DFT results

Formula  Space group  Method  Remark  Magnetization M [Bohr magnetons per atom]
MoBi$_{8}$Y$_{7}$Ca$_{8}$Se$_{32}$  C2/m  HSEsol  the magnetic order is undecided  0.05
KPt$_{6}$AgB$_{2}$ (potassium platinum silver boride)  P6/mmm  DFT-r2SCAN  -  0.00
NaRbS$_{2}$O$_{7}$  P-1  DFT-r2SCAN  -  0.00
InGa7N8  F-43m  DFT-r2SCAN  -  0.00
Sn$_{8}$SiS$_{8}$C$_{7}$N$_{8}$F$_{8}$  Cm  HSE06+D3  -  0.00
BiInTe$_{3}$ (bismuth indium telluride)  P2$_{1}$/m  r2SCAN+rVV10  -  0.00
scheelite-type cesium pertechnetate  I4$_{1}$/a  DFT-r2SCAN  -  0.00
Co2InSn  Fm-3m  DFT-r2SCAN  -  0.42
fluorite-type copper dialuminide  -  DFT-r2SCAN  -  0.00
K$_{2}$Re$_{3}$S$_{6}$ (potassium rhenium sulfide)  C2/c  r2SCAN+rVV10  -  0.00
magnesium metasilicate post-perovskite  Cmcm  r2SCAN+rVV10  -  0.00
AlCuTeS  Cc  r2SCAN+rVV10  -  0.00